DFT results

At the r2SCAN+SOC level, the (001) face of Ag3Te2 [P-421m] (5.1 Å thick film) shows a work function of 5.2 eV.
At the DFT (r2SCAN) level, the (100) face of ordered Mg0.8Zn0.2In [P-1] (10.1 Å thick film) shows a work function of 3.8 eV.
At the DFT-PBEsol level, the (100) face of Zr3Fe [Cmcm] (6.5 Å thick film) shows a work function of 3.5 eV.
According to SG4, the (11-20) surface of CoPdGe2Si2 [R3m] (7.9 Å film) has a work function of 4.7 eV.
According to DFT (r2SCAN), the (110) face of Zr4TiZn [P4/mmm] (6.5 Å thick film) has a work function of 3.9 eV.
At the DFT-PBEsol level, the (110) face of Ba3SrCa2 [P4/mmm] (6.6 Å thick film) shows a work function of 2.4 eV.
According to DFT (r2SCAN), the (110) face of ZrAuIn [F-43m] (15.9 Å thick film) has a work function of 4.1 eV.
At the HISS level, the (100) face of UCuBi2 [P4/nmm] (9.0 Å thick film) (remark: not the ground state) shows a work function of 4.1 eV.